First-principles data

| Compound | System | Functional | Remark | 70 eV total electron ionisation (EI) cross-section [Å²] | 100 eV total electron ionisation (EI) cross-section [Å²] | 200 eV total electron ionisation (EI) cross-section [Å²] | 500 eV total electron ionisation (EI) cross-section [Å²] | 1000 eV total electron ionisation (EI) cross-section [Å²] |
|---|---|---|---|---|---|---|---|---|
| gaseous Mo(CO)5(PF3) | name: pentacarbonyl(trifluorophosphine)molybdenum | binary-encounter-Bethe (BEB) theory on Hartree-Fock orbitals with an ωB97M-V threshold | not checked against measurements; its ionization threshold is unsure; Hartree-Fock's electronic state may differ from DFT's | 21.1 | 21.9 | 19.1 | 12.1 | 7.59 |
| gaseous Pd(OAc)2 | name: bis(acetato)palladium | binary-encounter-Bethe (BEB) theory on Hartree-Fock orbitals with an ωB97M-V threshold | not checked against measurements; Hartree-Fock's electronic state may differ from DFT's | 17.7 | 18.1 | 15.6 | 9.73 | 6.06 |
| gaseous C2Cl4 | name: tetrachloroethylene | binary-encounter-Bethe (BEB) theory on Hartree-Fock orbitals with an ωB97M-V threshold | not checked against measurements | 15.0 | 14.6 | 11.5 | 6.64 | 4.00 |
| gaseous HfCpH3 | name: (cyclopentadienyl)trihydridohafnium | binary-encounter-Bethe (BEB) theory on Hartree-Fock orbitals with an ωB97M-V threshold | not checked against measurements; Hartree-Fock's electronic state may differ from DFT's | 15.9 | 15.3 | 12.0 | 6.96 | 4.21 |
| gaseous SnMeF | name: fluoro(methyl)tin | binary-encounter-Bethe (BEB) theory on Hartree-Fock orbitals with an ωB97M-V threshold | not checked against measurements | 7.65 | 7.43 | 5.91 | 3.49 | 2.12 |
| gaseous AsH2(SH) | name: (sulfanyl)arsine | binary-encounter-Bethe (BEB) theory on Hartree-Fock orbitals with an ωB97M-V threshold | not checked against measurements | 9.00 | 8.30 | 6.09 | 3.35 | 1.98 |
| gaseous Si(nPr)Cl2 | name: dichloro(propyl)silicon | binary-encounter-Bethe (BEB) theory on Hartree-Fock orbitals with an ωB97M-V threshold | not checked against measurements | 16.9 | 16.3 | 12.7 | 7.28 | 4.37 |
| gaseous CuH | name: copper monohydride | binary-encounter-Bethe (BEB) theory on Hartree-Fock orbitals with an ωB97M-V threshold | not checked against measurements; Hartree-Fock's electronic state may differ from DFT's | 3.74 | 3.83 | 3.53 | 2.50 | 1.68 |